Within hybrid DFT (HSE06), a C substitutional on O neighboring a Sc substitutional on Zr in monoclinic zirconia (P2₁/c) (charge +1, spin 1, on the O site with 3 Zr at a mean 2.09 Å, about C1 symmetry, nucleus: C with 1 O at 1.31 Å, 1 Sc at 2.37 Å and 3 Zr at 2.37 to 2.83 Å, part of the defect and with the most spin) is found to have a smallest-magnitude principal value of the ¹³C hyperfine tensor of -6.52 MHz, an A(¹³C) principal value (second largest in magnitude) of 80.5 MHz, a ¹³C hyperfine tensor eigenvalue with the largest absolute value of 90.1 MHz and a part of the ¹³C hyperfine constant a_iso due to core-electron spin polarization of -66.3 MHz.

A Cl atom (in Cl3Ti; bonded to Ti; one of 2 alike) of reacted TiCl4 (split into Cl3Ti (on F, O and Zn) and Cl (on Zn)) on fluorinated wurtzite ZnO(101̄0) with 11.9 F per nm² (coverage 0.75 × 10¹⁴ cm⁻²) was studied in r2SCAN ΔSCF on r2SCAN+rVV10 geometries (remark: not checked against measurements; the surface is metastable, as it has a lower form; other products may be lower), where its Cl 2p3/2 core-electron binding energy shift (ΔCEBE) relative to Cl bound to Ti in an isolated TiCl₄ molecule equals -0.61 eV, its Cl 2p3/2 CLS in the initial-state approximation, relative to Cl bonded to Ti in isolated TiCl₄ molecules equals 0.56 eV and its electronic relaxation part of the chlorine 2p3/2 XPS shift, referenced to Cl attached to Ti in TiCl₄ vapour equals -1.17 eV.

Within PBEsol ΔSCF on r2SCAN+rVV10 geometries, a C atom (in C2H5; bonded to 3 H and C) of the adsorbed product of the step ZnEt2 → ZnEt* + Et* on bare (111)-oriented platinum surface (coverage 0.94 × 10¹⁴ cm⁻²) (remark: not checked against measurements; the program warned about the relaxation's electronic state; the product may have lower forms) is found to have a C 1s CLS (reference: C bonded to 3 H and C in gas-phase Et2Zn, work function φ of the adsorbate-free surface added) of -1.09 eV.

Within G0W0@ωB97X-D3(BJ)//ωB97X-D3(BJ), gaseous aniline is found to have a BE of occupied level 7 (levels counted from the highest, degeneracies grouped) of 14.3 eV, a BE of occupied level 8 (levels counted from the highest, degeneracies grouped) of 14.5 eV, a BE of occupied level 9 (levels counted from the highest, degeneracies grouped) of 14.8 eV, a BE of occupied level 10 (levels counted from the highest, degeneracies grouped) of 16.2 eV, a BE of occupied level 11 (levels counted from the highest, degeneracies grouped) of 17.2 eV and a BE of occupied level 12 (levels counted from the highest, degeneracies grouped) of 17.4 eV.

Within RPBE//rev-vdW-DF2, NH₃* dissociation to NH₂* and H* on the Al/Ni-terminated NiAl(110) surface at a preadsorbed NH coverage of 6.4 nm⁻² (0.94 nm² surface supercell) (remark: the surface itself rearranges) is found to have an E_a from the adsorbed reactant of 1.14 eV.

An O substitutional on As neighboring the Ga vacancy in gallium arsenide (C3v-symmetric defect, net charge 0) was studied in PBEsol at r2SCAN's lattice (remark: another spin is lower in r2SCAN), where its ⟨d(O–Ga)⟩ (defect O, 3 neighbors, 64-site cell, 1 k-point) equals 2.001 Å.

Within r2SCAN molecular dynamics, the recoil ejection of SiBr from the surface of initially clean asymmetric-dimer Si(100)-p(2×2) with Br added to a coverage of 5.1 × 10¹⁴ atoms/cm² (SiBr group with 3 Si–Si bonds to the solid and its Si at 2.10 Å below the outermost atom, launched as a whole with 17.2 eV along the outward normal, 1.18 nm² surface cell, T = 0 K, single trajectory) is found to have a F_restoring on SiBr at t = 77.57 fs of 0.72 eV/Å, a F_restoring on SiBr at t = 90.94 fs of 0.32 eV/Å and a F_restoring on SiBr at t = 102.69 fs of 0.13 eV/Å.

The reaction SiH4(g) + Cl* → SiH3* + HCl(g) (exchange with a surface group; the two bonds swap partners) at a surface Ge atom on Cl-covered Ge(110) (surface cell area 1.36 nm²) was studied in r2SCAN+rVV10 (remark: not checked against measurements; includes the strain of a crowded layer), where its binding energy before reaction (negative if bound) equals -0.20 eV and its E(separated products) − E(separated reactants) equals 0.07 eV.

Within rev-vdW-DF2, the decomposition of chemisorbed or physisorbed CH₃CHCH to surface-bound CH₃CCH and H on Si/Ti-terminated Ti₅Si₃(0001) (remark: not checked against measurements; the program warned about an electronic state) is found to have a reaction energy E_rxn, non-interacting separate adsorbates of -1.97 eV.

a free-standing HfO₂ slab (parent phase: monoclinic P21/c, orientation: (1̄11), cation layers: 6) (clean surfaces, 1 Ca substituting for Hf and 1 O vacancy per 44 Å² cell, dopants in the central layers) was studied in r2SCAN+rVV10 (remark: not checked against measurements), where its average bond-vector distortion on doping, cation layer 1 from the surface, two-face average equals 0.06 Å, its average bond-vector distortion on doping, cation layer 2 from the surface, two-face average equals 0.09 Å and its average bond-vector distortion on doping, cation layer 3 from the surface, two-face average equals 0.27 Å.

A Ga atom (bonded to 4 O; to 5 O without the defect; 2.56 Å from the defect) at an O vacancy (charge +2; the missing O was bonded to 2 Ga and 2 Zn; nearest metals Ga at 2.2 Å, Zn at 2.4 Å, Zn at 2.5 Å, Ga at 2.6 Å and Ga at 3.2 Å) in amorphous Ga-Zn mixed oxide with a molar Ga-to-Zn ratio of 1:1 was studied in HSE06 on r2SCAN geometries (remark: such values missed their lab check; a learned potential made the glass), where its gallium-71 quadrupolar coupling C_Q equals 16.2 MHz.

the gas-phase protolysis ReCl5 + CH3OH → Re(CH3O)Cl4 + HCl was studied in PBE0-D3(BJ)//ωB97X-D3(BJ) (remark: the same calculation in ωB97M-V missed its lab check on activation energies; strong spin-orbit coupling is left out), where its 298 K activation enthalpy for the triplet channel measured from the separated-reactant asymptote equals -4.0 kJ mol⁻¹.